crystal, system, theory, min. Sc-C distance (centre to ligand) [angstrom], maximum Sc–C distance (central atom to ligand) [angstrom], smallest allyl-Sc-allyl angle [degrees], largest allyl-Sc-allyl angle [degrees]
gaseous Sc(allyl)3⁺, "doublet, cation of: tris(allyl)scandium", ωB97X-D3(BJ), 2.255, 2.786, 114, 126